DFT results

Task: estimate the r2SCAN+U result for Pb2CoTeO6 (R-3).
Answer: C15 15.6 GPa

Task: estimate the r²SCAN result for Ba3In2Sn2 (C2/m).
Answer: DOS(EF) 0.53 per eV per atom